- Ni5Ga3 in Cmmm, averaged over orientations, single crystal with fully diffuse surfaces, with the a axis shorter than b: r2SCAN + a Boltzmann size-effect model (remark: not checked against measurements; its bulk resistivity comes from a calculation that missed its lab check) square-wire resistivity at 295 K (5 nm wide) 40.4 μΩ cm, square-wire resistivity at 295 K (10 nm wide) 26.8 μΩ cm, square-wire resistivity at 295 K (20 nm wide) 20.0 μΩ cm, square-wire resistivity at 295 K (50 nm wide) 16.0 μΩ cm
- LuRu in Pm-3m, averaged over orientations, single crystal with fully diffuse surfaces: PBEsol + a Boltzmann size-effect model (remark: not checked against measurements; its bulk resistivity comes from a calculation that missed its lab check) square-wire resistivity at 295 K (5 nm wide) 23.4 μΩ cm, square-wire resistivity at 295 K (10 nm wide) 16.2 μΩ cm, square-wire resistivity at 295 K (20 nm wide) 12.5 μΩ cm, square-wire resistivity at 295 K (50 nm wide) 10.4 μΩ cm
- LuOs2Si2 in I4/mmm, (110) top surface, current along [1-11], single crystal with fully diffuse surfaces: r2SCAN + a Boltzmann size-effect model (remark: not checked against measurements; its bulk resistivity comes from a calculation that missed its lab check) square-wire resistivity at 295 K (5 nm wide) 38.5 μΩ cm, square-wire resistivity at 295 K (10 nm wide) 28.3 μΩ cm, square-wire resistivity at 295 K (20 nm wide) 23.2 μΩ cm
- MgIn in P4/mmm, (100) top surface, current along [010], single crystal with fully diffuse surfaces: r2SCAN + a Boltzmann size-effect model (remark: not checked against measurements; its bulk resistivity comes from a calculation that missed its lab check) square-wire resistivity at 295 K (5 nm wide) 14.3 μΩ cm, square-wire resistivity at 295 K (10 nm wide) 9.60 μΩ cm, square-wire resistivity at 295 K (20 nm wide) 7.28 μΩ cm
- MoPt2 in Immm, (011) top surface, current along [100], single crystal with fully diffuse surfaces: PBEsol + a Boltzmann size-effect model (remark: not checked against measurements; its bulk resistivity comes from a calculation that missed its lab check; the lattice has imaginary phonons at 295 K in one or more functionals) square-wire resistivity at 295 K (5 nm wide) 15.5 μΩ cm, square-wire resistivity at 295 K (10 nm wide) 11.9 μΩ cm, square-wire resistivity at 295 K (20 nm wide) 10.1 μΩ cm
- Ni2B in I4/mcm, (110) top surface, current in that plane and perpendicular to [1-11], single crystal with fully diffuse surfaces: r2SCAN + a Boltzmann size-effect model (remark: not checked against measurements; its bulk resistivity comes from a calculation that missed its lab check) square-wire resistivity at 295 K (5 nm wide) 19.8 μΩ cm, square-wire resistivity at 295 K (10 nm wide) 13.4 μΩ cm, square-wire resistivity at 295 K (20 nm wide) 10.1 μΩ cm
- alpha-LiBi, (110) top surface, current along [001], single crystal with fully diffuse surfaces: r2SCAN + a Boltzmann size-effect model (remark: not checked against measurements; its bulk resistivity comes from a calculation that missed its lab check) square-wire resistivity at 295 K (5 nm wide) 50.7 μΩ cm, square-wire resistivity at 295 K (10 nm wide) 35.7 μΩ cm, square-wire resistivity at 295 K (20 nm wide) 28.4 μΩ cm
- CaPd2P2 in I4/mmm, (101) top surface, current along [010], single crystal with fully diffuse surfaces: r2SCAN + a Boltzmann size-effect model (remark: not checked against measurements; its bulk resistivity comes from a calculation that missed its lab check) square-wire resistivity at 295 K (5 nm wide) 66.6 μΩ cm, square-wire resistivity at 295 K (10 nm wide) 49.2 μΩ cm, square-wire resistivity at 295 K (20 nm wide) 40.0 μΩ cm